Task: estimate the r²SCAN+rVV10 result for Sb<sub>2</sub>Se<sub>3</sub>(101) on a SrZn<sub>2</sub>As<sub>2</sub>(10-11) substrate.
Answer: work of separation 0.462 J/m², shortest distance across 2.51 Å and interface dipole 1.01 eV

Task: estimate the HSE06 + SOC result for GaAs/In0.8125Ga0.1875P on GaAs(001).
Answer: electron barrier from the first layer into the second -0.0841 eV, hole barrier from the first layer into the second 0.344 eV, theoretical first layer's gap 1.30 eV and theoretical second layer's gap 1.56 eV